Computed values

NbMo2 (space group P4/nmm) by HSE06 → density of states within about 0.2 eV of the Fermi level 0.361 states/eV per atom
Sc4AsS4 (space group I4/m, tetragonal) by SCAN → density of states within about 0.2 eV of the Fermi level 0.284 states/eV per atom
TiAgAl (space group Immm, orthorhombic) by r2SCAN → density of states within about 0.2 eV of the Fermi level 0.892 states/eV per atom, Drude plasma energy (mean over directions) 3.921 eV, resistivity times mean free path, ρλ (mean over directions) 11.16 10⁻¹⁶ Ω m²
AlZr2Au3 (space group P4/mmm, tetragonal) by LDA (remark: doubtful) → density of states within about 0.2 eV of the Fermi level 0.726 states/eV per atom